DFT results

With DFT-PBE, we obtain for WVO4 [Pmma] (-0.5% uniaxial strain along [100]) a longest W bond length in the first coordination shell of 1.992 Å and a mean strain normal to the load axis of 0.166 %.

Calculations on VWSi4 [C2/m] (+2% uniaxial strain along [010]) with DFT-r2SCAN yield a longest W bond length in the first coordination shell of 2.619 Å and a mean strain normal to the load axis of -0.545 %.

With DFT-PBEsol, we obtain for HfWTi2O8 [Pmmm] (+0.8% biaxial strain in the (001) plane) a longest W bond length in the first coordination shell of 2.003 Å and an out-of-plane strain normal to (001) of -0.373 %.

With PBE+D3(BJ), we obtain for TaWSe4 [C2/m] (-1.5% biaxial strain in the (100) plane) a longest W bond length in the first coordination shell of 2.544 Å and an out-of-plane strain normal to (100) of 0.517 %.

With DFT-PBE, we obtain for WCrGe2Si2 [Amm2] (+1% biaxial strain in the (100) plane) a longest W bond length in the first coordination shell of 2.774 Å and an out-of-plane strain normal to (100) of -0.371 %.

With DFT-PBE, we obtain for TiW [Cmmm] (-0.8% biaxial strain in the (010) plane) a longest W bond length in the first coordination shell of 2.777 Å and an out-of-plane strain normal to (010) of 0.738 %.

With DFT-PBE, we obtain for WIrO4 [Pmmm] (-0.5% uniaxial strain along [100]) a longest W bond length in the first coordination shell of 2.060 Å.

With PBE+D3(BJ), we obtain for WMo3S8 [Pmm2] (+2% biaxial strain in the (010) plane) a longest W bond length in the first coordination shell of 2.418 Å and an out-of-plane strain normal to (010) of -0.661 %.

Calculations on TaW3O8 [Pmmm] with DFT-PBE yield a longest W bond length in the first coordination shell of 2.066 Å.

Calculations on TaW [Cmmm] with DFT-PBE yield a longest W bond length in the first coordination shell of 2.823 Å.

Calculations on MnWCoNi [Fmmm] (+0.75% biaxial strain in the (001) plane) with DFT (LDA) yield a longest W bond length in the first coordination shell of 2.737 Å and an out-of-plane strain normal to (001) of -0.520 %.

Calculations on WMo3Te8 [Imm2] (+0.5% uniaxial strain along [100]) with rev-vdW-DF2 yield a longest W bond length in the first coordination shell of 2.739 Å and a mean strain normal to the load axis of -0.106 %.

With DFT-PBE, we obtain for WPdSi [Pnma] a longest W bond length in the first coordination shell of 3.306 Å.

Calculations on Nb2WVO8 [Cmm2] (-1.5% biaxial strain in the (001) plane) with DFT-r2SCAN yield a longest W bond length in the first coordination shell of 2.080 Å and an out-of-plane strain normal to (001) of 1.442 %.

Calculations on Bi2WO6 [Aea2] with DFT-PBEsol yield a longest W bond length in the first coordination shell of 1.867 Å.

Calculations on WMo [Pmm2] (-1.2% uniaxial strain along [010]) with DFT-PBEsol yield a longest W bond length in the first coordination shell of 2.737 Å and a mean strain normal to the load axis of 0.394 %.